DFT results

Compound  Symmetry  Case  Method  Remark  Result
beta-silicon carbide  -  Fe incorporated on the C sublattice, charge +2, 2 unpaired electrons, Fe relaxed off the site, like an interstitial beside a vacancy, no free-carrier scattering, 1e20 defects/cm³  r2SCAN + T-matrix and Boltzmann transport  this method missed its lab check on dopants that give free carriers; leaves out scattering by the defect's spin or reorientation; may not be converged in the phonon mesh  LTC at 300 K with the defect modelled solely by its mass difference ΔM 276 W m⁻¹ K⁻¹
carbon  Fd3̄m  Au on a lattice site, charge -1, 2 unpaired electrons, no free-carrier scattering  HSE06 (partly with r2SCAN force constants) + T-matrix and Boltzmann transport  the same calculation in r2SCAN missed its lab check on dopants that give free carriers; leaves out scattering by the defect's spin or reorientation; rough, as its spin state depends on the k-points  phonon thermal conductivity at 300 K and a defect density of 1 × 10¹⁷ cm⁻³ 2450 W m⁻¹ K⁻¹; phonon thermal conductivity at 300 K and a defect density of 1 × 10¹⁸ cm⁻³ 2120 W m⁻¹ K⁻¹; lattice thermal conductivity at 300 K for a defect concentration of 1 × 10¹⁹ cm⁻³ 1210 W m⁻¹ K⁻¹; lattice thermal conductivity κ_L (300 K, 1e20 defects/cm³) 305 W m⁻¹ K⁻¹; 300 K lattice thermal conductivity at a defect density of 1E21 cm-3 51.8 W m⁻¹ K⁻¹
indium gallium zinc oxide  R3m  B incorporated on the Zn sublattice, ordered model, charge +1, no free-carrier scattering, averaged over directions  PBEsol (partly with r2SCAN force constants) + T-matrix and Boltzmann transport  the same calculation in r2SCAN missed its lab check on dopants that give free carriers; the defect's scattering is probably a little low; the real, disordered material conducts heat much less well  phonon thermal conductivity at 300 K and a defect density of 1 × 10¹⁷ cm⁻³ 23.2 W m⁻¹ K⁻¹; phonon thermal conductivity at 300 K and a defect density of 1 × 10¹⁸ cm⁻³ 23.1 W m⁻¹ K⁻¹; lattice thermal conductivity at 300 K for a defect concentration of 1 × 10¹⁹ cm⁻³ 22.5 W m⁻¹ K⁻¹; lattice thermal conductivity κ_L (300 K, 1e20 defects/cm³) 18.6 W m⁻¹ K⁻¹; 300 K lattice thermal conductivity at a defect density of 1E21 cm-3 11.2 W m⁻¹ K⁻¹
aluminum nitride  -  Si incorporated on the Al sublattice, charge +1, no free-carrier scattering, 1e20 defects/cm³, averaged over directions  PBEsol (partly with r2SCAN force constants) + T-matrix and Boltzmann transport  the same calculation in r2SCAN missed its lab check on dopants that give free carriers  LTC at 300 K with the defect modelled solely by its mass difference ΔM 312 W m⁻¹ K⁻¹
rutile germania  P4₂/mnm  Sb incorporated on the Ge sublattice, charge +1, no free-carrier scattering, 1e20 defects/cm³, averaged over directions  HSE06 (partly with r2SCAN force constants) + T-matrix and Boltzmann transport  the same calculation in r2SCAN missed its lab check on dopants that give free carriers; the defect's scattering is probably a little low  lattice thermal conductivity at 300 K with defect scattering from force-constant changes only 50.4 W m⁻¹ K⁻¹
silicon  -  Y on a lattice site, charge -1, Y relaxed off the site, no free-carrier scattering  HSE06 (partly with r2SCAN force constants) + T-matrix and Boltzmann transport  the same calculation in r2SCAN missed its lab check on dopants that give free carriers; rough, as it's largely extrapolated to long waves; from a small supercell, whose images affect the defect strongly; rough, as an atom is too loosely held to be harmonic  300 K lattice thermal conductivity at a defect density of 1E21 cm-3 11.3 W m⁻¹ K⁻¹
monoclinic hafnia  -  Sn incorporated on the Hf sublattice, neutral, 1e20 defects/cm³, averaged over directions  r2SCAN + T-matrix and Boltzmann transport  this method missed its lab check; the host's anharmonic force constants fit less well than usual  phonon thermal conductivity k_ph at 300 K for a Casimir length of 20 nm 5.20 W m⁻¹ K⁻¹; phonon thermal conductivity k_ph at 300 K for a Casimir length of 100 nm 8.02 W m⁻¹ K⁻¹; phonon thermal conductivity k_ph at 300 K for a Casimir length of 1000 nm 11.0 W m⁻¹ K⁻¹
magnesium oxide  -  P in an interstitial position, charge +3, no free-carrier scattering, 1e20 defects/cm³  r2SCAN + T-matrix and Boltzmann transport  this method missed its lab check on dopants that give free carriers; the defect's scattering is probably a little low  κ_L (300 K, massless defect, IFC perturbation only) 31.1 W m⁻¹ K⁻¹
β-silicon nitride  P6₃/m  B in an interstitial position, charge +1, no free-carrier scattering, 1e20 defects/cm³  PBEsol (partly with r2SCAN force constants) + T-matrix and Boltzmann transport  the same calculation in r2SCAN missed its lab check on dopants that give free carriers; the defect's scattering is probably a little low; this method makes the pure crystal's conductivity far too high  κ_L (⊥ c, 300 K) 61.9 W m⁻¹ K⁻¹; lattice thermal conductivity along the c axis at 300 K 131 W m⁻¹ K⁻¹
cubic boron arsenide  -  Ni incorporated on the B sublattice, charge -1, 2 unpaired electrons, no free-carrier scattering  r2SCAN + T-matrix and Boltzmann transport  this method missed its lab check on dopants that give free carriers; leaves out scattering by the defect's spin or reorientation; rough, as it's largely extrapolated to long waves  300 K lattice thermal conductivity at a defect density of 1E21 cm-3 17.1 W m⁻¹ K⁻¹
alpha-Al2O3  R-3c  H on O's site, charge +1, no free-carrier scattering, averaged over directions  r2SCAN + T-matrix and Boltzmann transport  this method missed its lab check on dopants that give free carriers; the defect's scattering is probably a little low  phonon thermal conductivity at 300 K and a defect density of 1 × 10¹⁷ cm⁻³ 39.5 W m⁻¹ K⁻¹; phonon thermal conductivity at 300 K and a defect density of 1 × 10¹⁸ cm⁻³ 39.5 W m⁻¹ K⁻¹; lattice thermal conductivity at 300 K for a defect concentration of 1 × 10¹⁹ cm⁻³ 39.1 W m⁻¹ K⁻¹; lattice thermal conductivity κ_L (300 K, 1e20 defects/cm³) 35.9 W m⁻¹ K⁻¹; 300 K lattice thermal conductivity at a defect density of 1E21 cm-3 24.1 W m⁻¹ K⁻¹
beta-gallium(III) oxide  C2/m  Fe incorporated on the Ga sublattice, octahedral Ga site, neutral, 5 unpaired electrons, averaged over directions  HSE06 (partly with r2SCAN force constants) + T-matrix and Boltzmann transport  the same calculation in r2SCAN missed its lab check; leaves out scattering by the defect's spin or reorientation; the change in the bonds probably reaches beyond the atoms calculated  phonon thermal conductivity at 300 K and a defect density of 1 × 10¹⁷ cm⁻³ 16.2 W m⁻¹ K⁻¹; phonon thermal conductivity at 300 K and a defect density of 1 × 10¹⁸ cm⁻³ 16.2 W m⁻¹ K⁻¹; lattice thermal conductivity at 300 K for a defect concentration of 1 × 10¹⁹ cm⁻³ 16.2 W m⁻¹ K⁻¹; lattice thermal conductivity κ_L (300 K, 1e20 defects/cm³) 16.2 W m⁻¹ K⁻¹; 300 K lattice thermal conductivity at a defect density of 1E21 cm-3 15.4 W m⁻¹ K⁻¹